First-principles data

Formula & Space group & Case & Method & Largest lasting moment of a d shell in the paramagnet [μB] & Largest instantaneous moment of a d shell [μB] & Mass enhancement of the quasiparticles \\
\hline
Ti6O & P-31m & +1.2% uniaxial strain along [0001] & PBEsol+DMFT & 0.124 & 1.651 & 1.257 \\